Computed values

glassy InGaZnO₄, In atom (bonded to 5 O; 3.35 Å from the defect) at an O vacancy holding one H (charge +1; as H on metal; the missing O was bonded to 1 Ga and 3 Zn; nearest metals Zn at 1.8 Å, Zn at 1.9 Å, Zn at 2.6 Å, Ga at 3.0 Å and In at 3.4 Å) | HSE06 on r2SCAN geometries (remark: such values missed their lab check, which had only other elements; a learned potential made the glass; the sign means little, as η is near 1) | quadrupole coupling C_Q of ¹¹⁵In -98 MHz
amorphous In-Ga-Zn oxide (In:Ga:Zn = 3:1:2), In atom (bonded to 5 O at 2.11 to 2.29 Å), defect-free, quenched sample 3 | HSE06 on r2SCAN geometries (remark: such values missed their lab check, which had only other elements; a learned potential made the glass) | quadrupole coupling C_Q of ¹¹⁵In 157 MHz